{"formula": "conversion of adsorbed CH3NC(CH3)NC and adsorbed oxygen into adsorbed CH2NC(CH3)NC and adsorbed OH on Ru(10-15)", "xc": "harmonic transition-state theory on r²SCAN+rVV10//rev-vdW-DF2", "remark": "the same calculation in rev-vdW-DF2 missed its lab check on barriers", "lg(kf/s⁻¹) at 200 °C, site-normalised, unit coverages": -1.9, "lg(kf/s⁻¹) at 300 °C, site-normalised, unit coverages": 0.7, "lg(kf/s⁻¹) at 400 °C, site-normalised, unit coverages": 2.5, "log10 of the reverse rate constant in s⁻¹ at 300 °C, per site at unit coverages": 0.0}
{"formula": "the reaction Rh(cyclo[CH2CH2CHCHCH2CHCHCH])(acac)* → Rh(acac)* + cyclo[CH2CH2CHCHCH2CHCHCH]* on Rh(111)", "case": "acac: acetylacetonate", "xc": "harmonic transition-state theory on optB88-vdW//rev-vdW-DF2", "remark": "the same calculation in rev-vdW-DF2 missed its lab check on barriers; the path may rise further; only an estimate, as no saddle converged", "log₁₀ of the forward rate constant kf (s⁻¹) at 200 °C": -1.7, "log₁₀ of the forward rate constant kf (s⁻¹) at 300 °C": 1.2, "log₁₀ of the forward rate constant kf (s⁻¹) at 400 °C": 3.3, "log10 of the reverse rate constant in s⁻¹ at 300 °C, per site at unit coverages": 3.0}
{"formula": "the reaction MoBr4* + Si* → MoBr3* + SiBr* on Mo(110)", "xc": "harmonic transition-state theory on RPBE//rev-vdW-DF2", "remark": "the barrier may be far too high, as the path may not begin at the reactant's lowest pose; only an estimate, as no saddle converged; a reactant or product has no intact minimum", "lg(kf/s⁻¹) at 200 °C, site-normalised, unit coverages": -3.4, "lg(kf/s⁻¹) at 300 °C, site-normalised, unit coverages": -0.6, "lg(kf/s⁻¹) at 400 °C, site-normalised, unit coverages": 1.4}
{"formula": "the reaction CH3CH2C* → CH3CHC* + H* on Al-terminated Al3Ti(110)", "xc": "harmonic transition-state theory on r²SCAN+rVV10//rev-vdW-DF2", "remark": "the same calculation in rev-vdW-DF2 missed its lab check on barriers", "log₁₀ of the forward rate constant kf (s⁻¹) at 200 °C": 7.9, "log₁₀ of the forward rate constant kf (s⁻¹) at 300 °C": 8.7, "log₁₀ of the forward rate constant kf (s⁻¹) at 400 °C": 9.3, "log10 of the reverse rate constant in s⁻¹ at 300 °C, per site at unit coverages": 10.3}
{"formula": "reaction Ru(OH)* → Ru* + OH* on Ru/Si-terminated CsCl-type RuSi(110)", "xc": "harmonic transition-state theory on RPBE//rev-vdW-DF2", "remark": "the surface itself rearranges", "log₁₀ of the forward rate constant kf (s⁻¹) at 200 °C": 3.7, "log₁₀ of the forward rate constant kf (s⁻¹) at 300 °C": 5.2, "log₁₀ of the forward rate constant kf (s⁻¹) at 400 °C": 6.3, "log10 of the reverse rate constant in s⁻¹ at 300 °C, per site at unit coverages": 8.4}
{"formula": "elementary step AlH(acac)* → AlH* + acac* over the Cu(111) slab", "case": "acac: acetylacetonate", "xc": "harmonic transition-state theory on optB88-vdW//rev-vdW-DF2", "remark": "the same calculation in rev-vdW-DF2 missed its lab check on barriers", "log₁₀ of the forward rate constant kf (s⁻¹) at 200 °C": -8.2, "log₁₀ of the forward rate constant kf (s⁻¹) at 300 °C": -4.4, "log₁₀ of the forward rate constant kf (s⁻¹) at 400 °C": -1.7, "log10 of the reverse rate constant in s⁻¹ at 300 °C, per site at unit coverages": 12.2}
{"formula": "elementary step Al(C2H5)I2* + * → AlI2* + C2H5* on Al-terminated Al3Ta(110)", "xc": "harmonic transition-state theory on rev-vdW-DF2", "remark": "this method missed its lab check on barriers", "log₁₀ of the forward rate constant kf (s⁻¹) at 200 °C": 5.3, "log₁₀ of the forward rate constant kf (s⁻¹) at 300 °C": 6.6, "log₁₀ of the forward rate constant kf (s⁻¹) at 400 °C": 7.5, "log10 of the reverse rate constant in s⁻¹ at 300 °C, per site at unit coverages": 9.8, "log10 of the reactive sticking coefficient at 300 °C": 0.0}
{"formula": "the reaction Ir(EtCp)(CO)2* → Ir(cyclo[C(CHCH3)CHCHCHCH])(CO)2* + H* on Ir(111)", "xc": "harmonic transition-state theory on RPBE//rev-vdW-DF2", "log₁₀ of the forward rate constant kf (s⁻¹) at 200 °C": 8.1, "log₁₀ of the forward rate constant kf (s⁻¹) at 300 °C": 9.0, "log₁₀ of the forward rate constant kf (s⁻¹) at 400 °C": 9.7, "log10 of the reverse rate constant in s⁻¹ at 300 °C, per site at unit coverages": 4.7, "log10 of the reactive sticking coefficient at 300 °C": -0.9}
{"formula": "the reaction CH3CCCCH2* → CH3CC* + CH2C* on Al/Rh-terminated RhAl(110)", "xc": "harmonic transition-state theory on r²SCAN+rVV10//rev-vdW-DF2", "remark": "the same calculation in rev-vdW-DF2 missed its lab check on barriers", "log₁₀ of the forward rate constant kf (s⁻¹) at 200 °C": -1.1, "log₁₀ of the forward rate constant kf (s⁻¹) at 300 °C": 1.5, "log₁₀ of the forward rate constant kf (s⁻¹) at 400 °C": 3.3, "log10 of the reverse rate constant in s⁻¹ at 300 °C, per site at unit coverages": 3.7}
{"formula": "reaction H2O* + O* → 2 OH* on Si-terminated C54-TiSi2(111)", "xc": "harmonic transition-state theory on optB88-vdW//rev-vdW-DF2", "remark": "the same calculation in rev-vdW-DF2 missed its lab check on barriers", "lg(kf/s⁻¹) at 200 °C, site-normalised, unit coverages": 12.1, "lg(kf/s⁻¹) at 300 °C, site-normalised, unit coverages": 12.0, "lg(kf/s⁻¹) at 400 °C, site-normalised, unit coverages": 11.9, "log10 of the reverse rate constant in s⁻¹ at 300 °C, per site at unit coverages": 11.0}
{"formula": "the reaction AlI2* + CoCl2* → AlClI2* + CoCl* on Al/Co-terminated CoAl(110)", "xc": "harmonic transition-state theory on r²SCAN+rVV10//rev-vdW-DF2", "remark": "the same calculation in rev-vdW-DF2 missed its lab check on barriers; a bond is so stretched that an adsorbate may be little more than its pieces; the energy of spin polarization is rev-vdW-DF2's; close to its periodic image, so may depend on the cell's size; may be too high, as its change with spin is borrowed; only an estimate, as no saddle converged; the slab's lower magnetic state isn't used; further bonds break past the saddle", "lg(kf/s⁻¹) at 200 °C, site-normalised, unit coverages": 12.7, "lg(kf/s⁻¹) at 300 °C, site-normalised, unit coverages": 12.7, "lg(kf/s⁻¹) at 400 °C, site-normalised, unit coverages": 12.7}
{"formula": "CH2C(a) → CH2(a) + C(a), NiSi(111), Ni/Si termination", "xc": "harmonic transition-state theory on r²SCAN+rVV10//rev-vdW-DF2", "remark": "the same calculation in rev-vdW-DF2 missed its lab check on barriers; the saddle has no imaginary mode on a rigid slab", "log₁₀ of the forward rate constant kf (s⁻¹) at 200 °C": -10.1, "log₁₀ of the forward rate constant kf (s⁻¹) at 300 °C": -6.1, "log₁₀ of the forward rate constant kf (s⁻¹) at 400 °C": -3.2}
{"formula": "reaction acac* → CH3CCHC(CH3)O* + O* on Al-terminated RuAl(100)", "case": "acac: acetylacetonate", "xc": "harmonic transition-state theory on rev-vdW-DF2", "remark": "this method missed its lab check on barriers", "log₁₀ of the forward rate constant kf (s⁻¹) at 200 °C": 6.7, "log₁₀ of the forward rate constant kf (s⁻¹) at 300 °C": 7.9, "log₁₀ of the forward rate constant kf (s⁻¹) at 400 °C": 8.7, "log10 of the reverse rate constant in s⁻¹ at 300 °C, per site at unit coverages": 5.8}
{"formula": "cyclo[CH(SiH3)CHCHCHCH]* dissociation to (Cp)* and SiH3* over the Si-terminated hexagonal MoSi2(10-11) surface", "xc": "harmonic transition-state theory on optB88-vdW//rev-vdW-DF2", "remark": "the same calculation in rev-vdW-DF2 missed its lab check on barriers; the surface itself rearranges", "log₁₀ of the forward rate constant kf (s⁻¹) at 200 °C": -2.8, "log₁₀ of the forward rate constant kf (s⁻¹) at 300 °C": -0.1, "log₁₀ of the forward rate constant kf (s⁻¹) at 400 °C": 1.8, "log10 of the reverse rate constant in s⁻¹ at 300 °C, per site at unit coverages": -1.8, "log10 of the reactive sticking coefficient at 300 °C": -7.9}